First-principles data

RbNaTlBi in R3m / HSE / formation energy per atom: -0.32 eV atom⁻¹